Simulation summary

Fe2MnNi3 (Pmmm) / DFT-PBEsol / density of states within about 0.2 eV of the Fermi level 1.037 states/eV per atom / spin polarisation near the Fermi level 25.10 % / largest spin moment on one atom 2.511 μB
BaSrTi2O6 (P4mm), neutral Ti vacancy (site 1 of 2), 30-atom cell / PBE+U / calculated widest gap near the Fermi level 2.160 eV / calculated gap between filled and empty levels 0.000 eV; vs measured: Ba0.5Sr0.5TiO3 (alloy, Pm-3m): optical gap 3.05 eV (film, spin-coated at 5500 rpm on Si(100), annealed 850 C, reflectance Tauc plot)